DFT results

We ran HSE06 hybrid DFT on Ge4SiTe6 (Cc) and found that its calculated least direct gap is 1.07 eV.
When the SnIn₃Au₄(1 1 1) surface (#25) is calculated with r2SCAN+rVV10, the surface energy is 0.80 J/m2.
We ran HSE06 hybrid DFT on ScVO₈S₂ (#14) and found that its calculated band gap is 3.55 eV.
We ran r2SCAN meta-GGA on the (111) surface of BaRh2Ga2 (Fddd) and found that its surface energy is 0.95 J/m2.
When Hf3C2O (C2/m) is calculated with r2SCAN+rVV10, the density is 13.04 g/cm³, the cohesive energy is 8.11 eV/atom and the states at Fermi level is 0.24 per eV per atom.
We ran r2SCAN meta-GGA on Ca₅As₄P₄ (#12) and found that its electron-phonon coupling λ with 0.05 holes per atom in r2SCAN is 0.551, its logarithmic mean energy of the phonons that couple with 0.05 holes per atom in r2SCAN is 18.5 meV, its superconducting temperature by anisotropic theory with 0.05 holes per atom in r2SCAN is 3.7 K and its superconducting temperature with 0.05 holes per atom in r2SCAN is 3.3 K.
When the AlB2-type vanadium diboride(112̄2) surface (#191) is calculated with r2SCAN meta-GGA, the work function is 4.69 eV. Experimentally, VB2 (P6/mmm) has a work function of 4.03 eV (298 K).
When the Al₂ZnSe₂S₂(1 0 0) surface (#5) is calculated with r2SCAN+rVV10, the surface energy is 0.74 J/m2.
We ran r2SCAN, from the Fermi surface on Ag₂Ti₃ (#139) and found that its mean plasma frequency is 2.30 eV.
We ran r2SCAN meta-GGA on NbCuK₂Se₄ (#70) and found that its volume is 29.5 Å³/atom.
When CuNbTi (#129) is calculated with r2SCAN, for the best-conducting or the mean polarisation, the energy of the lowest plasmon for the best-conducting or the mean polarisation is 12.16 eV.
We ran r2SCAN+rVV10 on Mg₈Sc₃ (#166) and found that its volume is 22.5 Å³/atom.
We ran r2SCAN meta-GGA on the AlTi₄C₂(0 0 1) surface (#63) and found that its surface energy is 2.00 J/m2.
When In₃AgY₄ (#229) is calculated with r2SCAN meta-GGA, the phonon-limited resistivity at 300 K is 46.3 μΩ cm.
We ran r2SCAN meta-GGA on Ga4TiO8 (C2/m) and found that its lattice thermal conductivity in its best direction at 300 K by the Boltzmann equation in r2SCAN is 16.97 W/(m K).
When Al₂Cu₂TeSe₃ (#5) is calculated with full matrix elements in PBEsol, on HSE06's bands, the hole mobility from full matrix elements is 150 cm²/(V s).
When the Al₂SrAs₂O₇(101̄1) surface (#155) is calculated with r2SCAN meta-GGA, the surface energy is 0.76 J/m2.
When a (0 1 0)-oriented surface of cesium dihydrogen phosphite (CsH₂PO₃) (#14) is calculated with r2SCAN meta-GGA, the surface energy is 0.15 J/m2.
When RhBO₃ (#167) is calculated with r2SCAN+rVV10, the net magnetic moment is 0.00 μB/atom.
We ran r2SCAN+rVV10 on DySb₃S₆ (#11) and found that its shear modulus is 20 GPa and its Young's modulus is 51 GPa.
When CaCoC (P42/mmc) is calculated with r2SCAN meta-GGA, the formation energy is 0.08 eV/atom.
We ran r2SCAN meta-GGA on Hf₆ScN (#15) and found that its density is 11.64 g/cm³, its energy above competing phases is 35 meV/atom, its cohesive energy is 6.39 eV/atom and its states at Fermi level is 0.69 per eV per atom.
When InSc₈S₄ (#87) is calculated with phonons alone in r2SCAN, at 300 K, the mean free path of electrons at 300 K in r2SCAN is 8.4 nm.
When NiP3 (Im-3) is calculated with r2SCAN meta-GGA, the shear modulus is 85 GPa and the Young's modulus is 209 GPa.